compound & system & functional & remark & C_Q(⁷¹Ga) [MHz] \\
\hline
a-InGaZnO$_4$ obtained at a quenching rate of 3 K ps⁻¹ & Ga atom (bonded to 5 O; 3.15 Å from the defect) at an O vacancy holding one H (charge +1; as H on metal; the missing O was bonded to 3 In and 1 Zn; nearest metals Zn at 2.0 Å, In at 2.0 Å, In at 2.7 Å, In at 3.1 Å and Ga at 3.3 Å) & LAK on r2SCAN geometries & such values missed their lab check; a learned potential made the glass & 15.7 \\